At the DD-PBE0 on HSE06 geometries level, Sn replacing Hf adjacent to Ti replacing Hf in baddeleyite-type hafnium dioxide (charge +1, spin 1/2, about C1 symmetry, nucleus: O with 3 Hf at 2.03 to 2.15 Å, 2.72 Å from the atom with the most spin) shows a ¹⁷O A$_{iso}$ of -6.67 MHz, a ¹⁷O anisotropic HFCC A$_{aniso}$ (A∥ = A$_{iso}$ + 2A_aniso) of -7.37 MHz, a C$_Q$(¹⁷O) of 0.84 MHz and an integrated spin magnetization in the atom's Voronoi volume of 0.042 electrons.

At the HSE06 hybrid DFT level, Au replacing Hf in ordered Hf$_{0.5}$Zr$_{0.5}$O$_2$ (Pc, no. 7) (polar orthorhombic phase, Hf and Zr in alternate (001) planes, charge 0, spin 1/2, about C1 symmetry, nucleus: O with 2 Hf at 2.04 to 2.12 Å and 1 Zr at 2.16 Å, 2.52 Å from the atom with the most spin) shows a ¹⁷O A$_{iso}$ of -10.8 MHz, a ¹⁷O anisotropic HFCC A$_{aniso}$ (A∥ = A$_{iso}$ + 2A_aniso) of -9.05 MHz, a C$_Q$(¹⁷O) of 1.46 MHz, a quadrupolar asymmetry parameter η$_Q$ of 0.63, an integrated spin magnetization in the atom's Voronoi volume of 0.052 electrons and a local s-channel spin population (PAW-sphere projection) of 0.002 electrons.

According to HSE06 hybrid DFT, Ge replacing Al adjacent to La replacing Al in corundum (aluminium oxide) (charge 0, spin 1/2, about C1 symmetry, nucleus: O with 3 Al at 1.84 to 1.98 Å, 1 Ge at 2.15 Å and 1 La at 2.82 Å, 2.15 Å from the atom with the most spin) (remark: this charge is never the stable one) has a ¹⁷O A$_{iso}$ of -141 MHz, a ¹⁷O anisotropic HFCC A$_{aniso}$ (A∥ = A$_{iso}$ + 2A_aniso) of -22.1 MHz, a C$_Q$(¹⁷O) of 1.80 MHz, a quadrupolar asymmetry parameter η$_Q$ of 0.27, an integrated spin magnetization in the atom's Voronoi volume of 0.137 electrons and a local s-channel spin population (PAW-sphere projection) of 0.016 electrons.

According to HSE06 hybrid DFT, Ti replacing Zr adjacent to the O self-interstitial in m-zirconium oxide (charge +1, spin 1/2, about C1 symmetry, nucleus: O with 1 O at 1.35 Å and 3 Zr at 2.20 to 2.78 Å, part of the defect and with the most spin) has a ¹⁷O A$_{iso}$ of -46.8 MHz, a ¹⁷O anisotropic HFCC A$_{aniso}$ (A∥ = A$_{iso}$ + 2A_aniso) of -102 MHz, an integrated spin magnetization in the atom's Voronoi volume of 0.550 electrons, a local s-channel spin population (PAW-sphere projection) of 0.009 electrons and a site-projected net spin of p character (PAW sphere) of 0.494 electrons.